Calculated properties

r2SCAN+rVV10//rev-vdW-DF2 gives CH3C(CH3)OH* → CH3C(CH2)OH* + H* on Co(0001) (remark: not checked against measurements) a reaction energy (each species adsorbed separately) of -0.70 eV.
optB88-vdW//r2SCAN+rVV10 gives the reaction O-[C4H12NSi]* + MoOF4 → O-MoOF3* + [C4H12NSi]F at a full inhibitor layer of bis(dimethylamino)dimethylsilane (bound by SiMe2(NMe2)2 + H* → SiC4H12N* + C2H7N; 2.1 per nm²), less one molecule per cell, on a-SiO2 (4.1 OH/nm²) (supercell area of 1.45 nm²) (remark: not checked against measurements; one patch of a glass that a learned potential made; the reference layer relaxed to a lower form; the slab has a lower form) a reaction energy (from the separated reactants to the adsorbed products) of -0.99 eV and a reaction energy (from the separated reactants to the separated products) of 0.03 eV.
rev-vdW-DF2//r2SCAN+rVV10 gives the reaction O-[C6H11]* + MoCl5 → O-MoCl4* + [C6H11]Cl at a full inhibitor layer of 3-hexyne (bound by hexyne + H* → C6H11*; 2.7 per nm²) on a-MoO3 with 4.1 OH/nm² (Mo native oxide model) (supercell area of 1.46 nm²) (remark: not checked against measurements; one patch of a glass that a learned potential made) a reaction energy (from the separated reactants to the adsorbed products) of -0.27 eV and a reaction energy (from the separated reactants to the separated products) of 0.15 eV.
rev-vdW-DF2 gives the surface step CH3CHO* + O* → CH3CO* + OH* on the (110) face of tungsten (remark: not checked against measurements) a reaction energy (each species adsorbed separately) of 0.60 eV.
rev-vdW-DF2 gives the reaction SiCH3* + H* → CH4* + Si* on Ir(111) (remark: not checked against measurements) a reaction energy (each species adsorbed separately) of 0.88 eV.
r2SCAN+rVV10//rev-vdW-DF2 predicts that the reaction Rh(Cp)* → Rh* + (Cp)* on Si-terminated MnP-type RhSi(011) (axes b < a < c) (remark: this method puts whole depositions too far uphill) has a reaction energy (each species adsorbed separately) of 1.46 eV.
ωB97M-V//r2SCAN+rVV10 predicts that the reaction Si-H* + PH2(tBu) → Si-PH(tBu)* + H2 (PH2(tBu) = (tert-butyl)phosphine) on H-passivated Si(110) with a single H bonded to every outermost Si atom (supercell area of 1.25 nm²) (remark: not checked against measurements) has a reaction energy (from the separated reactants to the adsorbed products) of -0.26 eV, a reaction energy (from the separated reactants to the separated products) of -0.19 eV and a desorption energy of the gaseous product of 0.07 eV.
HSE06-D3(BJ)//r2SCAN+rVV10 predicts that the reaction O-H* + InMe3 → O-InMe2* + CH4 (InMe3 = trimethylindium) on a-HfO2 (6.7 OH/nm²) (supercell area of 1.19 nm²) (remark: not checked against measurements; one patch of a glass that a learned potential made) has a reaction energy (from the separated reactants to the adsorbed products) of -2.04 eV, a reaction energy (from the separated reactants to the separated products) of -1.91 eV and a desorption energy of the gaseous product of 0.13 eV.
rev-vdW-DF2 gives the reaction MoCl5* → MoCl4* + Cl* on Mo/N-terminated β-Mo2N(001) (remark: this method puts whole depositions too far uphill) a reaction energy (each species adsorbed separately) of -0.90 eV.
optB88-vdW//rev-vdW-DF2 gives surface reaction Ru(CH2C(CH)CH2)(CO)3* = Ru(CO)3* + CH2C(CH)CH2* at Ru(0001) (remark: this method puts whole depositions too far uphill; a ligand is bound by another atom than usual) a reaction energy (each species adsorbed separately) of -0.05 eV.
rev-vdW-DF2 gives the reaction Hf(N(CH3)2)(NH2)* → Hf(HN(CH3)2)(NH)* on Hf/N-terminated HfN(100) (remark: this method puts whole depositions too far uphill; the program warned about an electronic state) a reaction energy (each species adsorbed separately) of 1.18 eV.
r2SCAN+rVV10 gives the reaction B-O + H2 → B-H + H-O of one molecule with one B-O bond in borophosphosilicate glass with three B and two P to 14 Si (modelled as Si28B6P4O75) (at one 1.35 Å bond picked for a low transition state, with the attacked B bonded to 3 O, and the leaving O to 1 B and 1 Si at an angle of 134° to the bond) (remark: this method missed its lab check on reaction energies; the glass is a bond-switching model; the attacked bond doesn't fully break) a reaction energy (from the free gas and the empty glass, negative if favourable) of 0.57 eV.
optB88-vdW//rev-vdW-DF2 predicts that the reaction CH3O* → CH3* + O* on N/Ti-terminated TiN(100) (remark: not checked against measurements) has a reaction energy (each species adsorbed separately) of -0.10 eV.
optB88-vdW//rev-vdW-DF2 predicts that the reaction NH3* + F* → NH2* + HF* on Al/Co-terminated CoAl(110) (remark: not checked against measurements) has a reaction energy (each species adsorbed separately) of 0.96 eV.
r2SCAN+rVV10 gives the reaction Si-O + H2O → Si-OH + H-O of one molecule with one Si-O bond in a-La2Si2O7 (at a representative 1.6 Å Si–O bond, with the attacked Si coordinated by 4 O, and the leaving O by 1 Si and 2 La at 124° and 134° to that bond) (remark: this method missed its lab check on reaction energies; a learned potential made the glass; other bonds change too; the search is unsure in glasses with a metal) a reaction energy (from the free gas and the empty glass, negative if favourable) of 0.23 eV.
r2SCAN+rVV10//rev-vdW-DF2 gives CH2CHCHC* → CHCHCHC* + H* on Si-terminated TiSi(210) (b < c < a) (remark: not checked against measurements) a reaction energy (each species adsorbed separately) of -0.41 eV.